ZrNb3N4 (space group P-6m2), neutral antisite Zr on the Nb sublattice (site 1 of 2), 32-atom supercell by r²SCAN → electronic density of states near the Fermi level (within about 0.4 eV) 0.260 states/eV per atom
LaAl3Si (space group I4mm), Ga replacing Al (5-fold site), 1 of 15 replaced by LAK → electronic density of states near the Fermi level (within about 0.4 eV) 0.389 states/eV per atom
Y4Pd3Cu (space group Pmm2), neutral antisite Pd on the Cu sublattice, 32-atom supercell by r2SCAN+SOC → electronic density of states near the Fermi level (within about 0.4 eV) 0.637 states/eV per atom
LiVO2 (space group I41/amd), neutral Li vacancy defect, 32-atom supercell by HSE06 (remark: doubtful: the run may have ended in a false, metastable or unconverged electronic or spin state) → electronic density of states near the Fermi level (within about 0.4 eV) 0.166 states/eV per atom, spin polarization near the Fermi level 6.48 %, net μ_spin per cell 0.872 μB, largest atomic spin magnetic moment 1.606 μB
Hf2Ti2C3N (space group R-3m), neutral Ti vacancy defect, 32-atom supercell by HSE06 → electronic density of states near the Fermi level (within about 0.4 eV) 0.146 states/eV per atom
Ni7RhAl8 (space group I4/mmm), near configuration by PBEsol → electronic density of states near the Fermi level (within about 0.4 eV) 0.448 states/eV per atom
TaNbW2Co12 (space group Pmm2) by r2SCAN+rVV10 → electronic density of states near the Fermi level (within about 0.4 eV) 0.591 states/eV per atom, spin polarization near the Fermi level -24.48 %, largest atomic spin magnetic moment 0.709 μB
BiSb2GaTe6 (space group P1) by HSE06 (remark: doubtful: the cell's symmetry or starting geometry may have kept it from a lower structure) → electronic density of states near the Fermi level (within about 0.4 eV) 0.129 states/eV per atom